Si–N bond scission by aqueous HF/CH3COOH in the SiN_x model cluster Si(NHSiH3)2(OH)-NHSiH3, associative reaction path, 1 M etchant as a preformed complex, 3 added explicit waters by LC-ωPBE-D3(BJ)/SMD//B3LYP-D4 (remark: this method missed its lab check; the change with temperature is unreliable; ωB97M-V's Si-N barriers are far below those from measured etch rates) => log10 of the Eyring rate per bond in s⁻¹ (80 °C, 1 mol/L of preassociated etchant) 5.8
Sr3In4Pb (space group Cmcm, #63), r2SCAN-relaxed structure, a < b < c by PBEsol + Boltzmann transport with a constant relaxation time (remark: the same calculation in r2SCAN missed its lab check on Hall coefficients for a constant mean free path; the mean Hall coefficient's sign depends on the scattering that is assumed; so anisotropic that a polycrystal's value can lie far from the mean) => ordinary weak-field Hall coefficient at 295 K (negative if electron-like) (field along a) -21.3 ×10⁻¹⁰ m³/C, ordinary weak-field Hall coefficient at 295 K (negative if electron-like) (field along b) 22.8 ×10⁻¹⁰ m³/C, ordinary weak-field Hall coefficient at 295 K (negative if electron-like) (field along c) 48.6 ×10⁻¹⁰ m³/C, ordinary weak-field Hall coefficient at 295 K (negative if electron-like) (averaged over directions) 16.7 ×10⁻¹⁰ m³/C
gas-phase reaction Ir(allyl)(C2H4)2 → Ir(C2H4)2 + allyl by a collision-limit estimate on CCSD(T)//PBE0-D3(BJ) (remark: not checked against measurements; the program warned about an electronic state) => log10 of an upper bound on the high-pressure rate constant in s⁻¹ (200 °C) -11.3, log10 of an upper bound on the high-pressure rate constant in s⁻¹ (300 °C) -5.9, log10 of an upper bound on the high-pressure rate constant in s⁻¹ (400 °C) -2.1
amorphous InGaZnO4 film surface with an areal OH density of 6.9/nm², reaction [C4H9S]* + Hf(NMe2)4 → NMe2* + [C4H9S]Hf(NMe2)3 (Hf(NMe2)4 = tetrakis(dimethylamido)hafnium) at a full inhibitor layer of butanethiol (bound by BuSH + OH* → C4H9S* + H2O; 5.2 per nm²), 1.16 nm² supercell, gas pressure 10 Pa by transition-state theory on rev-vdW-DF2//r2SCAN+rVV10 (remark: not checked against measurements; a higher saddle may lie on the way; from a constrained structure, not a true saddle; one patch of a glass that a learned potential made; the separated products may be too high; the slab has a lower form; with estimated vibrations) => log10 of the net rate per site in s⁻¹, ignoring competing reactions (150 °C) -28.6, log10 of the net rate per site in s⁻¹, ignoring competing reactions (250 °C) -24.2, log10 of the net rate per site in s⁻¹, ignoring competing reactions (350 °C) -21.2
amorphous In-Ga-Zn oxide (In:Ga:Zn = 3:1:2), O atom (bonded to 1 In, 1 Ga and 2 Zn; 3.58 Å from the defect) at interstitial H (charge +1; as a hydroxyl; nearest metals Zn at 2.3 Å, Zn at 2.5 Å, Zn at 2.5 Å, In at 2.6 Å and In at 2.7 Å) by LAK on r2SCAN geometries (remark: such values missed their lab check; a learned potential made the glass) => quadrupole coupling C_Q of ¹⁷O -3.01 MHz
Mn at the coherent Σ3 (112)[1-10] twin STGB of Mo (bcc), substitutional at Mo site, 8.22 solute atoms/nm² by r2SCAN + Landauer transport (remark: this method missed its lab check on pure metals' clean boundaries; the solute changed the boundary's structure; the functionals differ widely on the added resistance; what a magnetic solute adds depends strongly on the functional; may not be converged) => specific resistance added to the clean boundary's 0.288 fΩ m², specific resistance 0.948 fΩ m², mean electron reflection probability 53.2 %, Landauer conductance per area 0.5612 ×10¹⁵ S/m²
[Au(H2O)4]³⁺(aq) + C2H8N2(aq) ⇌ [Au(C2H8N2)(H2O)2]³⁺(aq) + 2 H2O, ligand, in any protonation state: ethylenediamine by ωB97M-V/SMD//B3LYP-D4 with no outer waters (remark: this method missed its lab check; the method's mean absolute error on like measurements is 8.1 log units) => log10 of the binding constant at 25 °C 47.8, standard Gibbs energy of reaction at 25 °C -272.8 kJ/mol
pair of neutral F and V atoms in vacuum, state: lowest found, energy reference: free atoms by scalar-relativistic PBE0 (remark: not checked against measurements) => interaction energy (0.125 Å apart) 10247.5 eV, interaction energy (0.15 Å apart) 7466.2 eV, interaction energy (0.2 Å apart) 4285.5 eV, interaction energy (0.25 Å apart) 2659.7 eV, interaction energy (0.3 Å apart) 1766.1 eV, interaction energy (0.35 Å apart) 1239.5 eV